Calculated properties

Task: estimate the r2SCAN shifted to the HSE06 gap result for Na2Ge2S5 in #63.
Answer: onset of direct absorption at 1 per μm 3.88 eV, theoretical onset above band gap 0.12 eV, onset of direct absorption at 10 per μm 4.25 eV, direct absorption at 589 nm 0.00 per μm and efficiency of an ideal solar cell 0.5 μm thick by direct absorption 0.1 %

Task: estimate the r2SCAN+U+rVV10 shifted to the HSE06 gap result for C12H24Cl2N4NiO18Sr2 in #2.
Answer: onset of direct absorption at 1 per μm 4.29 eV, theoretical onset above band gap 0.45 eV, onset of direct absorption at 10 per μm 4.60 eV, direct absorption at 589 nm 0.00 per μm and efficiency of an ideal solar cell 0.5 μm thick by direct absorption 0.0 %

Task: estimate the r2SCAN shifted to the HSE06 gap + SOC result for Li6AtBr5 in C2/m.
Answer: onset of direct absorption at 1 per μm 4.64 eV, theoretical onset above band gap 0.15 eV, onset of direct absorption at 10 per μm 5.49 eV, direct absorption at 589 nm 0.00 per μm and efficiency of an ideal solar cell 0.5 μm thick by direct absorption 0.0 %

Task: estimate the r2SCAN+U shifted to the HSE06 gap result for Sr2MnF6 in #136.
Answer: onset of direct absorption at 1 per μm 7.27 eV, theoretical onset above band gap 2.22 eV, onset of direct absorption at 10 per μm 8.84 eV, direct absorption at 589 nm 0.00 per μm and efficiency of an ideal solar cell 0.5 μm thick by direct absorption 0.0 %

Task: estimate the r2SCAN+U+rVV10 shifted to the HSE06 gap result for RbNiRhBr6 in P312.
Answer: onset of direct absorption at 1 per μm 3.09 eV, theoretical onset above band gap 0.05 eV, onset of direct absorption at 10 per μm 3.15 eV, direct absorption at 589 nm 0.00 per μm and efficiency of an ideal solar cell 0.5 μm thick by direct absorption 3.5 %

Task: estimate the r2SCAN+U shifted to the HSE06 gap result for NH4NaMnP2O7·3H2O in Cc.
Answer: onset of direct absorption at 1 per μm 6.56 eV, theoretical onset above band gap 1.29 eV, onset of direct absorption at 10 per μm 7.82 eV, direct absorption at 589 nm 0.00 per μm and efficiency of an ideal solar cell 0.5 μm thick by direct absorption 0.0 %

Task: estimate the r2SCAN shifted to the HSE06 gap result for K3NaTh2O6 in C2/c.
Answer: onset of direct absorption at 1 per μm 5.71 eV, theoretical onset above band gap 0.44 eV, onset of direct absorption at 10 per μm 6.20 eV, direct absorption at 589 nm 0.00 per μm and efficiency of an ideal solar cell 0.5 μm thick by direct absorption 0.0 %

Task: estimate the r2SCAN+U+rVV10 shifted to the HSE06 gap result for (H3O)Cr(H5O2)F5·2H2O in #7.
Answer: onset of direct absorption at 1 per μm 6.94 eV, theoretical onset above band gap 1.44 eV, onset of direct absorption at 10 per μm 6.97 eV, direct absorption at 589 nm 0.00 per μm and efficiency of an ideal solar cell 0.5 μm thick by direct absorption 0.0 %

Task: estimate the r2SCAN+rVV10 shifted to the HSE06 gap result for Ag2TeBr6 in R-3.
Answer: onset of direct absorption at 1 per μm 2.94 eV, theoretical onset above band gap 0.08 eV, onset of direct absorption at 10 per μm 3.02 eV, direct absorption at 589 nm 0.00 per μm and efficiency of an ideal solar cell 0.5 μm thick by direct absorption 5.2 %

Q: What does r2SCAN+rVV10 shifted to the HSE06 gap give for C8H19N2O2PS2 in #2?
A: The onset of direct absorption at 1 per μm is 5.00 eV, the theoretical onset above band gap is 0.07 eV, the onset of direct absorption at 10 per μm is 5.07 eV, the direct absorption at 589 nm is 0.00 per μm and the efficiency of an ideal solar cell 0.5 μm thick by direct absorption is 0.0 %.

Task: estimate the r2SCAN shifted to the HSE06 gap result for Sn(SO3)2 in #14.
Answer: onset of direct absorption at 1 per μm 4.85 eV, theoretical onset above band gap 0.47 eV, onset of direct absorption at 10 per μm 5.26 eV, direct absorption at 589 nm 0.00 per μm and efficiency of an ideal solar cell 0.5 μm thick by direct absorption 0.0 %

Task: estimate the r2SCAN+U shifted to the HSE06 gap result for K2UI2Cl4 in #12.
Answer: onset of direct absorption at 1 per μm 3.38 eV, theoretical onset above band gap 0.55 eV, onset of direct absorption at 10 per μm 5.23 eV, direct absorption at 589 nm 0.00 per μm and efficiency of an ideal solar cell 0.5 μm thick by direct absorption 1.5 %

Q: What does r2SCAN+U shifted to the HSE06 gap give for Ca2Mn(AsO4)2·2H2O in P21/c?
A: The onset of direct absorption at 1 per μm is 5.34 eV, the theoretical onset above band gap is 1.10 eV, the onset of direct absorption at 10 per μm is 6.78 eV, the direct absorption at 589 nm is 0.00 per μm and the efficiency of an ideal solar cell 0.5 μm thick by direct absorption is 0.0 %.

Task: estimate the r2SCAN shifted to the HSE06 gap result for Cs2TeF6 in #186.
Answer: onset of direct absorption at 1 per μm 5.75 eV, theoretical onset above band gap 0.03 eV, onset of direct absorption at 10 per μm 6.02 eV, direct absorption at 589 nm 0.00 per μm and efficiency of an ideal solar cell 0.5 μm thick by direct absorption 0.0 %

Q: What does r2SCAN shifted to the HSE06 gap give for K6ZnO4 in #186?
A: The onset of direct absorption at 1 per μm is 3.08 eV, the theoretical onset above band gap is 0.05 eV, the onset of direct absorption at 10 per μm is 3.62 eV, the direct absorption at 589 nm is 0.00 per μm and the efficiency of an ideal solar cell 0.5 μm thick by direct absorption is 3.7 %.

Task: estimate the r2SCAN shifted to the HSE06 gap result for Ba2CaH6 in #164.
Answer: onset of direct absorption at 1 per μm 3.42 eV, theoretical onset above band gap 0.37 eV, onset of direct absorption at 10 per μm 3.70 eV, direct absorption at 589 nm 0.00 per μm and efficiency of an ideal solar cell 0.5 μm thick by direct absorption 1.4 %

Task: estimate the r2SCAN+rVV10 shifted to the HSE06 gap result for NH4SmHP3O10 in P-1 (remark: 4f levels left out).
Answer: onset of direct absorption at 1 per μm 8.20 eV, theoretical onset above band gap 0.71 eV, onset of direct absorption at 10 per μm 8.68 eV, direct absorption at 589 nm 0.00 per μm and efficiency of an ideal solar cell 0.5 μm thick by direct absorption 0.0 %

Task: estimate the r2SCAN shifted to the HSE06 gap result for CdPaTaO6 in #163.
Answer: onset of direct absorption at 1 per μm 4.95 eV, theoretical onset above band gap 0.16 eV, onset of direct absorption at 10 per μm 5.32 eV, direct absorption at 589 nm 0.00 per μm and efficiency of an ideal solar cell 0.5 μm thick by direct absorption 0.0 %

Task: estimate the r2SCAN shifted to the HSE06 gap result for Ba2CuF6 in #12.
Answer: onset of direct absorption at 1 per μm 5.24 eV, theoretical onset above band gap 0.82 eV, onset of direct absorption at 10 per μm 7.39 eV, direct absorption at 589 nm 0.00 per μm and efficiency of an ideal solar cell 0.5 μm thick by direct absorption 0.0 %

Task: estimate the r2SCAN+rVV10 shifted to the HSE06 gap result for Ga3AlBr6 in Cmc21.
Answer: onset of direct absorption at 1 per μm 3.65 eV, theoretical onset above band gap 0.15 eV, onset of direct absorption at 10 per μm 4.07 eV, direct absorption at 589 nm 0.00 per μm and efficiency of an ideal solar cell 0.5 μm thick by direct absorption 0.7 %

Task: estimate the r2SCAN+rVV10 shifted to the HSE06 gap result for Mg4MnTe4S in I-4.
Answer: onset of direct absorption at 1 per μm 3.34 eV, theoretical onset above band gap 0.12 eV, onset of direct absorption at 10 per μm 4.10 eV, direct absorption at 589 nm 0.00 per μm and efficiency of an ideal solar cell 0.5 μm thick by direct absorption 2.1 %

Q: What does r2SCAN+rVV10 shifted to the HSE06 gap give for K2Sc2NpS6 in #12?
A: The onset of direct absorption at 1 per μm is 3.16 eV, the theoretical onset above band gap is 0.25 eV, the onset of direct absorption at 10 per μm is 3.77 eV, the direct absorption at 589 nm is 0.00 per μm and the efficiency of an ideal solar cell 0.5 μm thick by direct absorption is 2.6 %.

Q: What does r2SCAN+rVV10 shifted to the HSE06 gap give for Ca4NBr5 in C2/m?
A: The onset of direct absorption at 1 per μm is 3.85 eV, the theoretical onset above band gap is 0.06 eV, the onset of direct absorption at 10 per μm is 4.19 eV, the direct absorption at 589 nm is 0.00 per μm and the efficiency of an ideal solar cell 0.5 μm thick by direct absorption is 0.2 %.

Task: estimate the r2SCAN+rVV10 shifted to the HSE06 gap result for C10H12N2O5 in P21.
Answer: onset of direct absorption at 1 per μm 4.70 eV, theoretical onset above band gap 0.05 eV, onset of direct absorption at 10 per μm 4.70 eV, direct absorption at 589 nm 0.00 per μm and efficiency of an ideal solar cell 0.5 μm thick by direct absorption 0.0 %

Task: estimate the r2SCAN shifted to the HSE06 gap result for Cs2Li2CdF6 in #12.
Answer: onset of direct absorption at 1 per μm 7.85 eV, theoretical onset above band gap 0.59 eV, onset of direct absorption at 10 per μm 8.35 eV, direct absorption at 589 nm 0.00 per μm and efficiency of an ideal solar cell 0.5 μm thick by direct absorption 0.0 %

Task: estimate the r2SCAN+rVV10 shifted to the HSE06 gap result for CuGaBrCl3 in #1.
Answer: onset of direct absorption at 1 per μm 3.83 eV, theoretical onset above band gap 0.10 eV, onset of direct absorption at 10 per μm 4.49 eV, direct absorption at 589 nm 0.00 per μm and efficiency of an ideal solar cell 0.5 μm thick by direct absorption 0.3 %

Task: estimate the r2SCAN shifted to the HSE06 gap result for La2ZnTiO6 in P21/c.
Answer: onset of direct absorption at 1 per μm 4.80 eV, theoretical onset above band gap 0.11 eV, onset of direct absorption at 10 per μm 5.01 eV, direct absorption at 589 nm 0.00 per μm and efficiency of an ideal solar cell 0.5 μm thick by direct absorption 0.0 %

Task: estimate the r2SCAN shifted to the HSE06 gap result for LaSb3O9 in #63.
Answer: onset of direct absorption at 1 per μm 4.39 eV, theoretical onset above band gap 0.87 eV, onset of direct absorption at 10 per μm 5.18 eV, direct absorption at 589 nm 0.00 per μm and efficiency of an ideal solar cell 0.5 μm thick by direct absorption 0.0 %

Task: estimate the r2SCAN shifted to the HSE06 gap result for AgSbF6 in #132.
Answer: onset of direct absorption at 1 per μm 4.13 eV, theoretical onset above band gap 0.43 eV, onset of direct absorption at 10 per μm 5.54 eV, direct absorption at 589 nm 0.00 per μm and efficiency of an ideal solar cell 0.5 μm thick by direct absorption 0.0 %

Q: What does r2SCAN shifted to the HSE06 gap give for Pb2ZrTiO6 in #99?
A: The onset of direct absorption at 1 per μm is 4.14 eV, the theoretical onset above band gap is 1.12 eV, the onset of direct absorption at 10 per μm is 4.54 eV, the direct absorption at 589 nm is 0.00 per μm and the efficiency of an ideal solar cell 0.5 μm thick by direct absorption is 0.2 %.

Task: estimate the r2SCAN shifted to the HSE06 gap result for monoclinic ErO(OH) (remark: 4f levels left out).
Answer: onset of direct absorption at 1 per μm 6.26 eV, theoretical onset above band gap 0.54 eV, onset of direct absorption at 10 per μm 6.70 eV, direct absorption at 589 nm 0.00 per μm and efficiency of an ideal solar cell 0.5 μm thick by direct absorption 0.0 %

Q: What does r2SCAN+rVV10 shifted to the HSE06 gap give for SnOF2 in Pca21?
A: The onset of direct absorption at 1 per μm is 4.28 eV, the theoretical onset above band gap is 0.14 eV, the onset of direct absorption at 10 per μm is 4.93 eV, the direct absorption at 589 nm is 0.00 per μm and the efficiency of an ideal solar cell 0.5 μm thick by direct absorption is 0.0 %.